1. orthorhombic SiGe (space group Pmm2, orthorhombic), +1.6% biaxial strain in the (001) plane: GGA-PBE lowest optical phonon at the zone centre (negative if imaginary) 93.49 cm⁻¹
2. rhombohedral InAlO3 (indium aluminum oxide) (space group R-3c, rhombohedral), on the lattice of LaAlO3: MACE-MPA-0 (machine-learned potential) lowest optical phonon at the zone centre (negative if imaginary) -141.6 cm⁻¹
3. hafnium diselenide, 2D sheet, +0.8% biaxial strain in its plane: GGA-PBEsol lowest optical phonon at the zone centre (negative if imaginary) 96.50 cm⁻¹
4. orthorhombic intermetallic W2Al3 (space group Fmmm, orthorhombic): PET-OMAD-S (machine-learned potential) lowest optical phonon at the zone centre (negative if imaginary) 15.83 cm⁻¹
5. 4H-zinc sulphide, +3.6% biaxial strain in the (0001) plane: GGA-PBE lowest optical phonon at the zone centre (negative if imaginary) 59.91 cm⁻¹, mean electronic relative permittivity 5.965; vs measured: unstrained ZnS (zincblende, F-43m): electronic permittivity = 5.15
6. trigonal SnPt2S6 (tin platinum sulfide) (space group P-31m, trigonal): rev-vdW-DF2 lowest optical phonon at the zone centre (negative if imaginary) 83.33 cm⁻¹
7. hexagonal MoCrS4 (molybdenum chromium sulfide) (space group P-6m2, hexagonal): SevenNet-0+D3(BJ) (machine-learned potential) lowest optical phonon at the zone centre (negative if imaginary) 34.86 cm⁻¹
8. GeSi7 (space group P-43m), +2% uniaxial strain along [111], other dimensions held: Tersoff (force field) lowest optical phonon at the zone centre (negative if imaginary) 201.9 cm⁻¹